Calculated properties

[r²SCAN+rVV10] otherwise clean (110)-oriented InSb surface, reaction C2H5* + H* → C2H6(g) (recombinative desorption) at two top atoms that face each other across a trough (In-C2H5 and Sb-H), 1.80 nm² supercell: d(C–H) at the TS (bond formed) = 1.66 angstrom, transition-state interatomic distance of the In–C bond broken in the reaction = 2.40 angstrom, transition-state interatomic distance of the Sb–H bond broken in the reaction = 1.90 angstrom, lower bound on ν_imag at the transition state = 1015 cm-1